Computed values

Fe2Pt3Ni3 [P4mm, tetragonal], under biaxial strain of +2% in the (001) plane, other dimensions fixed / GGA-PBEsol / electronic density of states near the Fermi level (within about 0.2 eV): 0.941 states/eV per atom / degree of spin polarisation around EF: -54.05 % / largest single-site spin moment (m_max): 3.090 Bohr magnetons / energy relative to the unstrained structure: 15.25 meV per atom / avg. in-plane stress (+ = tension): 9.488 GPa
MnFePtPd [Cmmm], -1% biaxial strain in the (001) plane / GGA-PBEsol / electronic density of states near the Fermi level (within about 0.2 eV): 0.989 states/eV per atom / degree of spin polarisation around EF: -36.58 % / largest single-site spin moment (m_max): 3.449 Bohr magnetons / energy relative to the unstrained structure: 3.461 meV per atom / avg. in-plane stress (+ = tension): -3.808 GPa